1. TiCl4 adsorbed on bare CoSi2(111), ending in a Si-Co-Si trilayer, coverage 0.91 per nm², intact: rev-vdW-DF2 (remark: at best metastable, as a reacted form is lower in r2SCAN+rVV10) shortest bond from adsorbate Ti to surface Co 2.42 Å